Simulation summary

The reaction N-H* + HfCp2Me2 → N-Hf(C5H5)2Me* + CH4 (HfCp2Me2 = bis(cyclopentadienyl)dimethylhafnium) on a-Si3N4 surface bearing 4.3 NH2 groups and 4.3 NH groups per nm² (supercell area of 1.16 nm²) was studied in r2SCAN+rVV10 (remark: one patch of a glass that a learned potential made; the slab has a lower form), where its Bader charge of the reacting N atom at the transition state equals -1.73 e, its Bader charge of the reacting H atom at the transition state equals 0.36 e, its Bader charge of the reacting Hf atom at the transition state equals 2.21 e and its Bader charge of the reacting C atom at the transition state equals -0.40 e.